Calculated properties

According to r2SCAN, a slab model of the (010) surface of F4NiSr (slab thickness of about 7 Å, indexed in the ordered cell, F atoms nearest the surface replaced with H) has a magnetic moment of 0.33 μB per atom.

At the PBEsol level, CuNiO2 in C2/m shows a magnetic moment of 0.25 μB per atom.

According to PBEsol, a (11-20)-oriented surface of O6RuTeTl in P312 (5.3 Å thick layer) has a magnetic moment of 0.00 μB per atom.

According to PBEsol, a (101)-oriented surface of FeSn4 in P4/mcc (8.5 Å thick layer) has a magnetic moment of 0.30 μB per atom.

At the vdW-DF level, a (110)-oriented surface of Al4CoRh5 in P4/mmm (4.2 Å thick layer) shows a magnetic moment of 0.27 μB per atom.

According to PBEsol, U2AsN2 in P-3m1 has a magnetic moment of 0.55 μB per atom.

According to LDA, a (001)-oriented surface of Fe2Ni6Pd in C2/m (7.1 Å thick layer) has a magnetic moment of 1.11 μB per atom.

At the LDA level, CoAg2Cu3 in P-3m1 shows a magnetic moment of 0.24 μB per atom.

According to HSE06, a (10-10)-oriented surface of GeMn3Sc2 in P63/mmc (12.7 Å thick layer) has a magnetic moment of 1.57 μB per atom.

At the rVV10 level, a (010)-oriented surface of CoGeU in Pnma (4.3 Å thick layer) shows a magnetic moment of 0.22 μB per atom.

According to MS-B86bl, a slab model of the (010) surface of Cr2O3 (thickness t ≈ 8 Å) (remark: not the ground state) has a magnetic moment of 1.20 μB per atom.

At the GAM level, a (110)-oriented surface of Fe4Pd5 in I4/mmm (11.3 Å thick layer) shows a magnetic moment of 1.57 μB per atom.